Simulation summary

PBE+D3(BJ) predicts that a sheet of Cr2S2Se (two layers, parallel, S over Cr) has a density of states within about 0.2 eV of the Fermi level of 0.684 states/eV per atom, a spin polarisation near the Fermi level of 12.78 % and a largest spin moment on one atom of 2.282 μB.
PBE+D3(BJ) gives a 2D form of HfSTe (bilayer, 180° twist, Te on top of Hf) a density of states within about 0.2 eV of the Fermi level of 0.223 states/eV per atom and a binding energy of the two layers of 0.379 J/m².